Calculated properties

When the initial uptake of SiH2I2 after the inhibitor butanethiol (100 Pa; a layer with a one-molecule gap in each cell wherever it stays) on Cu(111) (bare) versus SiOCH, represented by methylated amorphous SiO2 with 2.8 Si–CH3 and 1.4 OH per nm² (precursor pressure of 10 Pa) is calculated with transition-state theory on r2SCAN+rVV10 (no better than guessing on published processes) (remark: this method missed its lab check on sticking probabilities; first steps on ideal surfaces, not a film's selectivity; one patch of a glass that a learned potential made; the limits are for a further step that takes 1 s or no time; the slab may have a lower form; this approach missed its lab check on selectivity), the lower limit of log10 of the uptake rate on Cu(111) over that on SiOCH (250 °C) is -2.0 and the upper limit of log10 of the uptake rate on Cu(111) over that on SiOCH (250 °C) is 9.4.